Computed values

Calculations on the (101̄0) surface of Ni₂Si (dinickel silicide) [P6̄2m] (22.1 Å thick film) with r²SCAN yield a density of states within about 0.2 eV of the Fermi level of 0.416 states/eV per atom. Calculations on the (110) surface of Fr2TeS2 [Cmc21] (6.4 Å film) with r²SCAN yield an ionization energy of 3.43 eV. Calculations on Pb(Tl) (site 2 of 2) in SrTl₂SnCl₆ [R3] (1/8 substitution) with LDA yield a net spin moment of the cell of 0.997 μB and a largest spin moment on one atom of 0.245 μB. Calculations on BaAlGaO₄ [P6₃] with WC yield a mean electron mass of 0.40 m_e. With HSE06, we obtain for a (111) film of Ir3Rh (about 9 Å thick) a calculated band gap of 0.00 eV. Calculations on SrZrSb₂O₈ [Cmmm] with SevenNet-l3i5+D3(BJ) (machine-learned potential) yield a volume of 13.6 Å³/atom. Calculations on Mo(W)⁰ (site 1 of 2) in NbW₂MoTe₈ [P3m1] (supercell size: 36 atoms, reference: pure elements) with SevenNet-0 (machine-learned potential) (remark: doubtful: it includes the strain energy of another functional's geometry) yield a defect formation energy of -0.52 eV. Calculations on a neutral O interstitial in Pt4CuAl7 [R3m] (48-atom cell, from the pure elements) with r²SCAN yield a defect formation energy of -1.67 eV. Calculations on the (010) surface of HfNiP [Pnma] (7.3 Å film) with r²SCAN yield a density of states within about 0.2 eV of the Fermi level of 0.771 states/eV per atom. Calculations on P(C) (next to 1 H) in ZnC₄H₂O₄ [C2/c] (with 12.5% phosphorus) with HSE06 (remark: doubtful) yield a calculated widest gap near the Fermi level of 1.927 eV. Calculations on W(V)⁰ (site 2 of 6) in V₁₄WMo [Cmmm] (32-atom supercell) with r²SCAN yield a density of states within about 0.4 eV of the Fermi level of 1.366 states/eV per atom. With PET-OMat-S (machine-learned potential), we obtain for TaMn5 [Cmmm] a shear modulus (Hill average) of 76.63 GPa, a Young's modulus (Hill average) of 197.1 GPa, a highest zone-centre vibration of the computed cell of 274.3 cm⁻¹, a Poisson's ratio (Hill average) of 0.286, a longitudinal speed of sound in a polycrystal of 5.022 km/s and a transverse speed of sound in a polycrystal of 2.748 km/s. Calculations on Hf₂TiGeO₈ [P2/m] with HSE06 yield a calculated widest gap near the Fermi level of 3.782 eV and a calculated gap between filled and empty levels of 3.782 eV. With HSE06, we obtain for the (110) surface of RhCu₄Al₅ [P4/m] (4.6 Å thick film) a work function of 4.21 eV. Calculations on Ta₄Mo [R3̄m] with PET-MAD-S 1.6 (machine-learned potential) yield an energy of formation of -0.09 eV/atom. Calculations on Zn(Si) in ZrPdSi [Pnma] (with 25% zinc) with r²SCAN yield a lattice constant a of 6.661 Å, a lattice constant b of 3.874 Å, a lattice constant c of 7.706 Å, a mean distance from the doped site to its 9 nearest neighbours of 2.710 Å and a change in volume per atom of 0.950 %.